crystal & symmetry & case & method & result \\
\hline
Pt$_5$SSe$_4$Te$_5$ & P3m1 & +1% biaxial strain in the (0001) plane & rSCAN & density of states N(E) averaged over approximately E$_F$ ± 0.4 eV 0.339 states/eV per atom \\
Ir3Si & I4/mcm & +3% biaxial strain in the (001) plane & MS1 & calculated E$_g$ 0.00 eV \\
Pd$_2$Pt$_5$Zn & I4/mmm & +2.4% biaxial strain in the (100) plane & DFT-PBEsol & density of states N(E) averaged over approximately E$_F$ ± 0.2 eV 1.007 states/eV per atom; energy relative to the unstrained structure 10.70 meV per atom; mean in-plane stress σ$_∥$ (positive = tensile) 4.567 GPa \\
Cr$_7$V & I4/mmm & at 6 GPa & DFT-PBEsol & density of states N(E) averaged over approximately E$_F$ ± 0.2 eV 0.589 states/eV per atom; Voigt–Reuss–Hill shear modulus 133.0 GPa; polycrystalline Young's modulus (Hill) 347.1 GPa; C$_{11}$ 464.1 GPa; C$_{12}$ 262.6 GPa; C$_{13}$ 166.0 GPa \\
AlGa$_7$Se$_7$Te & P3m1 & +1% uniaxial strain along [1-100] & HSE06+D3 & calculated E$_g$ 1.47 eV \\
RaPtCl6 & R-3m & -0.75% biaxial strain in the (0001) plane & SG4 & calculated direct gap E$_g$,dir 1.611 eV \\
μ-Co$_6$Ta$_7$ & - & +1% uniaxial strain along [0001] & DFT-PBEsol & cell volume per atom 14.0 Å³ per atom \\
C$_2$Cr$_3$ & Cmcm & +2.4% uniaxial strain along [010] & MACE-MPA-0 (machine-learned potential) & energy relative to the unstrained structure 4.387 meV per atom; uniaxial stress (tension positive) 6.787 GPa \\
C$_{10}$H$_6$S$_2$ & P$\bar{1}$ & at 0.5 GPa & DFT (LDA) & calculated E$_g$ 2.43 eV \\
Cl$_2$H$_5$N & Imm2 & +3.6% shear strain between [010] and [001] & DD-RSH-CAM & calculated direct gap E$_g$,dir 9.168 eV \\
Pb2ZnWO6 & Fm-3m & - & DFT-PBEsol & cell volume per atom 12.6 Å³ per atom \\
Bi$_2$CaO$_6$Zr & P$\bar{6}$m2 & - & DFT-r2SCAN & cell volume per atom 15.8 Å³ per atom \\